Simulation summary

We ran PET-OMat-S (machine-learned potential) on Be3Zn3S4Te2 (P3m1) and found that its bulk modulus is 65 GPa. When LiH (Fm-3m) is calculated with PBEsol+D3(BJ), the bulk modulus is 42 GPa. In experiments on it, the bulk modulus is 32.35 GPa (298 K, adiabatic). When Ba2CoZnN (P4/mmm) is calculated with DFT (PBEsol), the bulk modulus is 60 GPa. We ran PET-OMat-S (machine-learned potential) on CaNi2Pd2Pb6 (Amm2) and found that its bulk modulus is 63 GPa. When MgCdGe (F-43m) is calculated with DFT (PBEsol), the bulk modulus is 54 GPa. We ran r2SCAN meta-GGA on Nb2Pd2GeSi (Pmc21) and found that its bulk modulus is 197 GPa. We ran DFT (PBEsol) on RhSi2 (Fm-3m) and found that its bulk modulus is 174 GPa. We ran DFT (PBEsol) on Hf2CAs (P63/mmc) (on the lattice of Hf2CSb) and found that its bulk modulus is 107 GPa. When La4SbP2Se (P2/m) is calculated with MACE-MPA-0 (machine-learned potential), the bulk modulus is 64 GPa. When Tl2MnGeTe4 (I-42m) is calculated with r2SCAN meta-GGA, the bulk modulus is 24 GPa. When Cd3Hg2ZnSe6 (P3m1) is calculated with r2SCAN meta-GGA, the bulk modulus is 52 GPa. We ran PET-OMAD-S (machine-learned potential) on Hg3Bi3Te5Se (Cm) (remark: doubtful: the cells may differ in a second way, such as a distortion that only some of them made, so their differences needn't come from the stated change) and found that its bulk modulus is 45 GPa. We ran DFT (PBEsol) on Nb3TiSi2Sn2 (P-6m2) and found that its bulk modulus is 132 GPa. When Pd2Cd (C2/m) is calculated with PET-OMat-S (machine-learned potential), the bulk modulus is 124 GPa. We ran DFT (PBEsol) on ScPtCuSn (F-43m) and found that its bulk modulus is 139 GPa. When AgZnTe2 (Aem2) is calculated with PET-OMAD-S (machine-learned potential), the bulk modulus is 50 GPa. We ran rev-vdW-DF2 on Se2O (C2) and found that its bulk modulus is 29 GPa. When Ba2ZrPbO6 (P4/mmm) is calculated with DFT (PBEsol), the bulk modulus is 142 GPa. When Sc2TaFe (Imm2) is calculated with HSE06 hybrid DFT, the bulk modulus is 118 GPa. We ran SevenNet-0 (machine-learned potential) on Ag3SO4F (P-43m) and found that its bulk modulus is 53 GPa. We ran DFT (PBEsol) on ordered TiVSi2As1.5P0.5 (I4mm) and found that its bulk modulus is 153 GPa. When Sr2CdPBi (P4/mmm) is calculated with PET-MAD-S 1.6 (machine-learned potential), the bulk modulus is 36 GPa. We ran PET-OMAD-S+D3(BJ) (machine-learned potential) on In4GeBi2Te (I-42m) and found that its bulk modulus is 41 GPa. We ran r2SCAN meta-GGA on TaRhCo4 (F-43m) (remark: doubtful) and found that its bulk modulus is 233 GPa.